Crystal	Space group	Case	Method	Conduction band minimum below the vacuum level [eV]	measured
SnO2	P3221	(0001) surface, 14.6 Å film	PBE	5.47	SnO2 (P42/mnm): electron affinity = 4.8 eV
cubic Ag2O	-	(111) slab, 10.9 Å thick	PBE+D3(BJ)	4.56	-